Computed values

formula; case; method; remark; onset of the O K-edge absorption (where the cross-section reaches 0.25 Mb) [eV]; centroid of the O K-edge absorption (over 528 to 548 eV) [eV]; peak energy of the O K-edge absorption (1st of 3 peaks) [eV]; peak energy of the O K-edge absorption (2nd of 3 peaks) [eV]; peak energy of the O K-edge absorption (3rd of 3 peaks) [eV]
amorphous phase of InGaZnO4 (270 K/ps quench); "O atom (neighbours Ga at 1.82 Å (which has 4 O), Ga at 1.86 Å (4 O), Zn at 1.98 Å (5 O); 3.28 Å from the defect) at an O vacancy (charge 0; the missing O was bonded to 2 In and 2 Zn; nearest metals In at 1.4 Å, Zn at 2.0 Å, Zn at 2.0 Å, Zn at 3.3 Å and Ga at 3.3 Å), broadening of 1 eV, energy axis shifted so the ZnO peak matches experiment"; r²SCAN with half a core hole; "such values missed their lab check; a learned potential made the glass; the structure isn't a minimum in HSE06; includes a lasting rearrangement of the glass"; 533.28; 539.34; 538.3; 544.5; 546.7